Formula  Symmetry  Case  Method  Mean isomer shift against InSb [mm/s]
monoclinic RhPtSb<sub>4</sub>  P2<sub>1</sub>/c  121Sb Mössbauer effect  r2SCAN meta-GGA  -0.53
α-ZrSb<sub>2</sub>  -  121Sb Mössbauer effect  r2SCAN meta-GGA  -0.29
orthorhombic KSbF<sub>4</sub>  Pmmn  121Sb Mössbauer effect  r2SCAN meta-GGA  -5.71
Ba2Ag3Sb5  C2/c  121Sb Mössbauer spectrum  r2SCAN+rVV10  -1.05
La2Rh4PtSb3  P-4m2  121Sb Mössbauer spectrum  r2SCAN meta-GGA  1.62
hexagonal Ba<sub>2</sub>PdAgSb<sub>2</sub>  P-6m2  121Sb Mössbauer effect  r2SCAN+rVV10  1.33
monoclinic Zr<sub>2</sub>Ir<sub>2</sub>BiSb  Pm  121Sb Mössbauer effect  r2SCAN meta-GGA  2.63
tetragonal SrCu<sub>2</sub>Sb<sub>2</sub>  P4/nmm  121Sb Mössbauer effect  r2SCAN meta-GGA  0.28
monoclinic AuSb<sub>2</sub>S<sub>2</sub>  P2<sub>1</sub>/m  121Sb Mössbauer effect  r2SCAN+rVV10  -4.42
Ca2PdSb2  C2/m  121Sb Mössbauer spectrum  r2SCAN+rVV10  0.84
Ti10Sb7  P-31m  121Sb Mössbauer spectrum  r2SCAN meta-GGA  1.83
NiTi3Sb2(PO4)6  R3  121Sb Mössbauer spectrum  r2SCAN meta-GGA  -5.95
trigonal MgSb<sub>4</sub>Se<sub>7</sub>  P-3m1  121Sb Mössbauer effect  r2SCAN+rVV10  -7.46
tetragonal Ca<sub>2</sub>Pd<sub>4</sub>CuSb<sub>3</sub>  P-4m2  121Sb Mössbauer effect  r2SCAN meta-GGA  1.58
Co3CuSb12  R-3  121Sb Mössbauer spectrum  r2SCAN meta-GGA  -1.07
La2Ni4IrSb3  P-4m2  121Sb Mössbauer spectrum  r2SCAN meta-GGA  1.99
orthorhombic CaPd<sub>5</sub>Sb<sub>3</sub>  Cmcm  121Sb Mössbauer effect  r2SCAN meta-GGA  1.26
tetragonal Sr<sub>2</sub>Pt<sub>4</sub>InSb<sub>3</sub>  P-4m2  121Sb Mössbauer effect  r2SCAN meta-GGA  1.40
Sc6Sb3TeSe2  C2/m  121Sb Mössbauer spectrum  r2SCAN meta-GGA  1.50
PdAgSb6  C2/m  121Sb Mössbauer spectrum  r2SCAN+rVV10  -1.88
monoclinic Sb<sub>2</sub>Se<sub>3</sub>  P2<sub>1</sub>/m  121Sb Mössbauer effect  r2SCAN+rVV10  -5.96
CaLa4Sb5  Immm  121Sb Mössbauer spectrum  r2SCAN+rVV10  0.83
orthorhombic Sr<sub>3</sub>PtSb<sub>2</sub>  Pnma  121Sb Mössbauer effect  r2SCAN+rVV10  1.46
orthorhombic Ti<sub>5</sub>Sb<sub>3</sub>  Pnma  121Sb Mössbauer effect  r2SCAN meta-GGA  2.07
triclinic Rb<sub>2</sub>Sb<sub>4</sub>S<sub>7</sub>  P-1  121Sb Mössbauer effect  r2SCAN+rVV10  -4.47
Zr10CrSb5  I422  121Sb Mössbauer spectrum  r2SCAN meta-GGA  2.29
tetragonal Y<sub>4</sub>Cu<sub>2</sub>AuSb<sub>8</sub>  I-42m  121Sb Mössbauer effect  r2SCAN meta-GGA  -0.22
triclinic K<sub>6</sub>InSb<sub>3</sub>  P1  121Sb Mössbauer effect  r2SCAN+rVV10  0.70
Sr2Pt4GaSb3  P-4m2  121Sb Mössbauer spectrum  r2SCAN meta-GGA  1.60
monoclinic Sr<sub>11</sub>Cd<sub>6</sub>Sb<sub>12</sub>  C2/m  121Sb Mössbauer effect  r2SCAN+rVV10  0.90
LaCoSb3  Pbcm  121Sb Mössbauer spectrum  r2SCAN meta-GGA  -0.24
monoclinic Mn<sub>2</sub>Sb<sub>3</sub>Te  Pm  121Sb Mössbauer effect  r2SCAN meta-GGA  -1.17